Computed values

[CCSD(T) with measured sublimation enthalpies] reaction Ru(dmpd)2(g) + 3 HCHO(g) → Ru(s) + 2 CH3CCH(g) + 4 C2H2(g) + 3 CO(g) + 6 H2(g), dmpd: 2,4-dimethylpentadienyl: change in enthalpy on reaction, ΔH, at 298 K = 11.93 eV
[ωB97M(2) with measured sublimation enthalpies and rev-vdW-DF2's formation energy of the solid] the reaction 5 Ti(CH3)2Cp2(g) + 13 Si2H6(g) → Ti5Si3(s) + 10 cyclo[CH(SiH3)CHCHCHCH](g) + 5 C2H4(g) + 3 H2(g) + 13 SiH4(g) (remark: the same calculation in ωB97M-V missed its lab check): change in enthalpy on reaction, ΔH, at 298 K = 4.28 eV